Formula  Space group  Case  Theory  Computed band gap [eV]
La₂Mn₂O₃S₂  I4/mmm, tetragonal  in the unit cell of La₂Fe₂O₃S₂  r2SCAN meta-GGA  0.2